NiV9O15 (space group P-1) by r²SCAN+U -> normalized volume derivative of the magnetic moment, (V/M)(dM/dV) 0.22, bulk modulus 225 GPa
Y2HfCo9 (space group #166) by r²SCAN -> normalized volume derivative of the magnetic moment, (V/M)(dM/dV) 1.11, bulk modulus 133 GPa
Co2MnSe6 (space group #12) by r²SCAN+rVV10 -> normalized volume derivative of the magnetic moment, (V/M)(dM/dV) 0.36, bulk modulus 43.0 GPa
VPd11 (space group #65) by r²SCAN -> normalized volume derivative of the magnetic moment, (V/M)(dM/dV) 17.1, bulk modulus 181 GPa
Ni9ZnSb2 (space group P4/mmm) by r²SCAN -> normalized volume derivative of the magnetic moment, (V/M)(dM/dV) 3.85, bulk modulus 187 GPa
Sc3InAl2 (space group #123) by r²SCAN -> normalized volume derivative of the magnetic moment, (V/M)(dM/dV) 0.97, bulk modulus 77.9 GPa
Bi2Ru2O7 (space group #227) by r²SCAN -> normalized volume derivative of the magnetic moment, (V/M)(dM/dV) 1.45, bulk modulus 189 GPa
NiRuPt2 (space group #47) by r²SCAN -> normalized volume derivative of the magnetic moment, (V/M)(dM/dV) 5.02, bulk modulus 234 GPa
Ti2VAl (space group P4/mmm) by r²SCAN -> normalized volume derivative of the magnetic moment, (V/M)(dM/dV) 1.76, bulk modulus 125 GPa
Y2Co2Ga (space group #15) by r²SCAN -> normalized volume derivative of the magnetic moment, (V/M)(dM/dV) 4.03, bulk modulus 81.7 GPa
V11FeB8 (space group #10) by r²SCAN -> normalized volume derivative of the magnetic moment, (V/M)(dM/dV) 2.45, bulk modulus 264 GPa
Sc6MnCu5 (space group #71) by r²SCAN -> normalized volume derivative of the magnetic moment, (V/M)(dM/dV) 0.55, bulk modulus 88.5 GPa
La5Rh2Sn (space group #140) by r²SCAN -> normalized volume derivative of the magnetic moment, (V/M)(dM/dV) 1.82, bulk modulus 49.3 GPa
HfMn6Ge6 (space group P6/mmm) by r²SCAN -> normalized volume derivative of the magnetic moment, (V/M)(dM/dV) 1.09, bulk modulus 146 GPa
EuCo2Si2 (space group I4/mmm) by r²SCAN -> normalized volume derivative of the magnetic moment, (V/M)(dM/dV) 0.08, bulk modulus 107 GPa
Ba5Pd2Bi (space group #140) by r²SCAN -> normalized volume derivative of the magnetic moment, (V/M)(dM/dV) 2.27, bulk modulus 23.9 GPa
TiV7 (space group #166) by r²SCAN -> normalized volume derivative of the magnetic moment, (V/M)(dM/dV) 5.16, bulk modulus 126 GPa
Ho3Co11B4 (space group #191) by r²SCAN (remark: 4f moments left out) -> normalized volume derivative of the magnetic moment, (V/M)(dM/dV) 1.28, bulk modulus 183 GPa
CoRuZnGe (space group F-43m) by r²SCAN -> normalized volume derivative of the magnetic moment, (V/M)(dM/dV) 4.71, bulk modulus 185 GPa
V6NiSb (space group #200) by r²SCAN -> normalized volume derivative of the magnetic moment, (V/M)(dM/dV) 1.19, bulk modulus 188 GPa
Ni2Pt (space group #71) by r²SCAN -> normalized volume derivative of the magnetic moment, (V/M)(dM/dV) 0.88, bulk modulus 225 GPa
TaWMn4 (space group #164) by r²SCAN -> normalized volume derivative of the magnetic moment, (V/M)(dM/dV) 2.33, bulk modulus 125 GPa
Mn2VGe (space group Fm-3m) by r²SCAN -> normalized volume derivative of the magnetic moment, (V/M)(dM/dV) 0.99, bulk modulus 109 GPa
WCo2Rh (space group #63) by r²SCAN -> normalized volume derivative of the magnetic moment, (V/M)(dM/dV) 2.08, bulk modulus 262 GPa
FeAl (space group #74) by r²SCAN -> normalized volume derivative of the magnetic moment, (V/M)(dM/dV) 0.86, bulk modulus 138 GPa; vs expt.: FeAl (Pm-3m): bulk modulus = 138 GPa (298 K, isothermal)
Mo3S4 (space group #2) by r²SCAN -> normalized volume derivative of the magnetic moment, (V/M)(dM/dV) 4.48, bulk modulus 125 GPa
Ba6Ga5O (space group #167) by r²SCAN -> normalized volume derivative of the magnetic moment, (V/M)(dM/dV) 0.90, bulk modulus 32.3 GPa
Ni3AuN (space group #221) by r²SCAN -> normalized volume derivative of the magnetic moment, (V/M)(dM/dV) 3.52, bulk modulus 222 GPa
Hf3Mn2Fe7 (space group #166) by r²SCAN -> normalized volume derivative of the magnetic moment, (V/M)(dM/dV) 1.37, bulk modulus 134 GPa
LuCr2Si2 (space group I4/mmm) by r²SCAN -> normalized volume derivative of the magnetic moment, (V/M)(dM/dV) 1.24, bulk modulus 104 GPa
La12Co6Te (space group #204) by r²SCAN -> normalized volume derivative of the magnetic moment, (V/M)(dM/dV) 3.31, bulk modulus 35.7 GPa
TbMnGe (space group #62) by r²SCAN (remark: 4f moments left out) -> normalized volume derivative of the magnetic moment, (V/M)(dM/dV) 0.51, bulk modulus 81.6 GPa